First-principles data

Crystal & Symmetry & Theory & Elastic constant C33 [GPa] & Elastic constant C44 [GPa] & Poisson's ratio (Hill average) & Longitudinal speed of sound in a polycrystal [km/s] & Transverse speed of sound in a polycrystal [km/s] & Elastic Debye temperature [K] \\
\hline
tetragonal CaZn2In & P4/mmm, #123 & HSE06 & 64.33 & 32.37 & 0.236 & 3.791 & 2.229 & 261.2 \\